| crystal | system | method | remark | core-level Ir 4f7/2 binding energy (from the Fermi level, calibrated to one measured line) [eV] | core-level Ir 4f7/2 binding-energy shift (relative to the substrate's own line) [eV] | initial-state part of the Ir 4f7/2 shift (relative to the substrate's own line) [eV] | final-state (screening) part of the Ir 4f7/2 shift (relative to the substrate's own line) [eV] |
|---|---|---|---|---|---|---|---|
| bare Ir(111) surface | surface Ir atom (bonded to 9 Ir, and to Si of the adsorbate; level with the adsorbate-free surface's top heavy atom; one of 2 alike) beside the adsorbed product of the step SiH2Cl* → SiH2* + Cl* (earlier: SiH2Cl2 dissociates at its bond to Cl), coverage 0.98 per nm² | r²SCAN ΔSCF on r²SCAN+rVV10 geometries | its lab check passed, but had no case like this; one H had left the Si atom beforehand, which the equation doesn't show; the product may have lower forms | 60.37 | -0.44 | -0.57 | 0.13 |